{"formula": "Pd3NiSe6", "sg": "R3", "case": "Br substituting for Se (site 1 of 2), 1 in 24", "xc": "PBEsol", "substitutional energy [eV]": 0.10}
{"formula": "Ge", "sg": "P43212", "case": "Co substituting for Ge (site 1 of 2), 1 in 48", "xc": "PBEsol", "theoretical E_gap (HOMO-LUMO) [eV]": 0.000}
{"formula": "SrNiSn2Ge", "sg": "I4mm", "case": "neutral Sr vacancy, 25-atom cell", "xc": "HSE06", "N(E) within ~0.4 eV of EF [states/eV per atom]": 0.326}
{"formula": "MoN2", "sg": "P-6m2", "case": "(11-20) surface, 8.7 Å film", "xc": "LDA", "remark": "doubtful: it includes the strain energy of another functional's geometry", "surface energy σ [J m-2]": 3.69}
{"formula": "Zn3Ni2Pd", "case": "(110)-oriented film, about 8 Å thick, with Pt for the outermost Ni", "xc": "PBEsol", "electron work function [eV]": 4.78}
{"formula": "Sb2STe2", "sg": "Pm", "xc": "rVV10", "remark": "without LO-TO splitting", "top zone-centre optical mode [cm⁻¹]": 226}
{"formula": "In4La3Mg2", "sg": "C2/m", "case": "(001) face, 17.2 Å film", "xc": "r²SCAN", "⟨dNN⟩ [Å]": 3.048, "film thickness measured between the outermost atomic centers [Å]": 14.91, "closest atom–atom distance [Å]": 2.877}
{"formula": "Rb4Cd2PbSn", "sg": "Amm2", "xc": "MACE-MPA-0 (machine-learned potential)", "V/N [Å3/atom]": 43.7}
{"formula": "AlZn4Au5", "sg": "P4/mmm", "case": "(110) face, 8.9 Å film", "xc": "HSE06", "N(E) within ~0.2 eV of EF [states/eV per atom]": 0.225}
{"formula": "Hg2Cd3Te5", "sg": "Cm", "case": "As(Te) (next to 4 Cd), 1 in 15", "xc": "vdW-DF2", "remark": "doubtful: it includes the strain energy of another functional's geometry", "substitutional energy [eV]": 1.29}
{"formula": "MgF2", "sg": "Pbcn", "case": "(010) face, 11.1 Å film", "xc": "LDA", "valence band maximum below the vacuum level [eV]": 8.90}
{"formula": "InMnTi2", "sg": "P4/mmm", "case": "(110) face, 8.5 Å film", "xc": "r²SCAN-L", "remark": "doubtful: it includes the strain energy of another functional's geometry", "surface energy σ [J m-2]": 1.67}